* monoclinic La4AsPTe2 [#10]: r²SCAN+rVV10 average Bader volume of La 23.7 Å³, average Bader volume of As 35.4 Å³, average Bader volume of P 33.6 Å³, average Bader volume of Te 42.2 Å³
* tetragonal Y2ScPd [#123]: r2SCAN average Bader volume of Y 20.7 Å³, average Bader volume of Sc 28.2 Å³, average Bader volume of Pd 31.1 Å³
* tetragonal Sr5Zn [#123]: r2SCAN average Bader volume of Sr 45.8 Å³, average Bader volume of Zn 50.2 Å³
* monoclinic RbEuBeF6 [#11]: r2SCAN average Bader volume of Rb 24.6 Å³, average Bader volume of Eu 14.1 Å³, average Bader volume of Be 1.3 Å³, average Bader volume of F 14.7 Å³